Simulation summary

Task: estimate the PBE+D3(BJ) result for NbSn3S8 in P-6m2 (remark: doubtful).
Answer: density of states N(E) averaged over approximately E_F ± 0.4 eV 0.303 states/eV per atom

Task: estimate the DFT (PBE) result for Pt2NCl in P42 (+1% biaxial strain in the (001) plane).
Answer: density of states N(E) averaged over approximately E_F ± 0.4 eV 0.618 states/eV per atom, energy difference ΔE with respect to the unstrained lattice 1.253 meV per atom and mean biaxial stress (tension positive) 1.115 GPa

Task: estimate the DFT (PBEsol) result for Sb₅Al₂P₂As₅ in R3m, rhombohedral.
Answer: density of states N(E) averaged over approximately E_F ± 0.4 eV 0.285 states/eV per atom

Task: estimate the SCAN result for Hf2WTiO8 in C2/m (+1.6% biaxial strain in the (010) plane) (remark: doubtful).
Answer: density of states N(E) averaged over approximately E_F ± 0.4 eV 0.496 states/eV per atom

Q: What does DFT-LDA give for MnFe₂Pt₄Pd₅ in Pmmm, orthorhombic?
A: The density of states N(E) averaged over approximately E_F ± 0.4 eV is 0.971 states/eV per atom, the degree of spin polarisation around E_F is -22.21 % and the max. atomic spin moment m_s is 3.565 μ_B.

Q: What does DFT (PBEsol) give for TlTe in I4/mcm (+2% biaxial strain in the (100) plane, other dimensions held) (remark: doubtful)?
A: The density of states N(E) averaged over approximately E_F ± 0.4 eV is 0.295 states/eV per atom.

Q: What does DFT (PBE) give for HfW₃Mo₂N₆ in P3̄m1, trigonal (ε_biax = +2% in the (0001) plane)?
A: The density of states N(E) averaged over approximately E_F ± 0.4 eV is 0.396 states/eV per atom.

Task: estimate the DFT (PBEsol) result for Pt₄GeSi in Pmc2₁, orthorhombic (lattice parameters set to Ni₄GeSi values).
Answer: density of states N(E) averaged over approximately E_F ± 0.4 eV 0.286 states/eV per atom